crystal & symmetry & theory & result \\
\hline
Cl5 Cs1 Sr1 Tl2 & Immm, orthorhombic & r2SCAN + spin-orbit coupling & energy separation of the spin-split valence bands 0.00 meV; k-linear spin-splitting coefficient of the valence band 0.00 eV Å; conduction-band spin splitting 0.00 meV; conduction-band spin-splitting coefficient α 0.00 eV Å \\
RbLuSe2 & P63/mmc & r2SCAN + spin-orbit coupling & energy separation of the spin-split valence bands 0.00 meV; k-linear spin-splitting coefficient of the valence band 0.00 eV Å; conduction-band spin splitting 0.00 meV; conduction-band spin-splitting coefficient α 0.00 eV Å \\
CsAc2F7 & Cmmm & r2SCAN + spin-orbit coupling & energy separation of the spin-split valence bands 0.00 meV; k-linear spin-splitting coefficient of the valence band 0.00 eV Å; conduction-band spin splitting 0.00 meV; conduction-band spin-splitting coefficient α 0.00 eV Å \\
C2H6MgO6 & Pbca & r2SCAN + spin-orbit coupling & energy separation of the spin-split valence bands 0.00 meV; k-linear spin-splitting coefficient of the valence band 0.00 eV Å; conduction-band spin splitting 0.00 meV; conduction-band spin-splitting coefficient α 0.00 eV Å \\
Cu1 Pd1 Rb1 S5 & P2$_1$/m, monoclinic & r2SCAN + spin-orbit coupling & energy separation of the spin-split valence bands 0.00 meV; k-linear spin-splitting coefficient of the valence band 0.00 eV Å; conduction-band spin splitting 0.00 meV; conduction-band spin-splitting coefficient α 0.00 eV Å \\
S6 Sn2 Ta1 Tl3 & C2/m, monoclinic & r2SCAN + spin-orbit coupling & energy separation of the spin-split valence bands 0.00 meV; k-linear spin-splitting coefficient of the valence band 0.00 eV Å; conduction-band spin splitting 0.00 meV; conduction-band spin-splitting coefficient α 0.00 eV Å \\
Ag1 F6 P1 Se3 & C2/m, monoclinic & r2SCAN + spin-orbit coupling & energy separation of the spin-split valence bands 0.00 meV; k-linear spin-splitting coefficient of the valence band 0.00 eV Å; conduction-band spin splitting 0.00 meV; conduction-band spin-splitting coefficient α 0.00 eV Å \\
CuGeSbO5 & C2/c & r2SCAN + spin-orbit coupling & energy separation of the spin-split valence bands 0.00 meV; k-linear spin-splitting coefficient of the valence band 0.00 eV Å; conduction-band spin splitting 0.00 meV; conduction-band spin-splitting coefficient α 0.00 eV Å \\
K2 Rb2 Sb2 Zn1 & R-3m, rhombohedral & r2SCAN + spin-orbit coupling & energy separation of the spin-split valence bands 0.00 meV; k-linear spin-splitting coefficient of the valence band 0.00 eV Å; conduction-band spin splitting 0.00 meV; conduction-band spin-splitting coefficient α 0.00 eV Å \\
C$_{14}$H$_{11}$Br$_2$N$_3$O$_2$ & P-1, triclinic & r2SCAN + spin-orbit coupling & energy separation of the spin-split valence bands 0.00 meV; k-linear spin-splitting coefficient of the valence band 0.00 eV Å; conduction-band spin splitting 0.00 meV; conduction-band spin-splitting coefficient α 0.00 eV Å \\
beta-SnSe & - & r2SCAN + spin-orbit coupling & energy separation of the spin-split valence bands 0.00 meV; k-linear spin-splitting coefficient of the valence band 0.00 eV Å; conduction-band spin splitting 0.00 meV; conduction-band spin-splitting coefficient α 0.00 eV Å \\
Ca1 Ge1 O6 Se1 & P312, trigonal & r2SCAN + spin-orbit coupling & energy separation of the spin-split valence bands 6 meV; conduction-band spin splitting 0.00 meV \\
Au3 K1 Te2 & P-3m1, trigonal & r2SCAN + spin-orbit coupling & energy separation of the spin-split valence bands 0.00 meV; k-linear spin-splitting coefficient of the valence band 0.00 eV Å; conduction-band spin splitting 0.00 meV; conduction-band spin-splitting coefficient α 0.00 eV Å \\
Cd2 Cl7 K1 Rb2 & I4/mmm, tetragonal & r2SCAN + spin-orbit coupling & energy separation of the spin-split valence bands 0.00 meV; k-linear spin-splitting coefficient of the valence band 0.00 eV Å; conduction-band spin splitting 0.00 meV; conduction-band spin-splitting coefficient α 0.00 eV Å \\
Li2Cd2TeO6 & C2/m & r2SCAN + spin-orbit coupling & energy separation of the spin-split valence bands 0.00 meV; k-linear spin-splitting coefficient of the valence band 0.00 eV Å; conduction-band spin splitting 0.00 meV; conduction-band spin-splitting coefficient α 0.00 eV Å \\
At1 Br1 In1 & Cm, monoclinic & r2SCAN + spin-orbit coupling & energy separation of the spin-split valence bands 390 meV; k-linear spin-splitting coefficient of the valence band 0.84 eV Å; conduction-band spin splitting 59 meV \\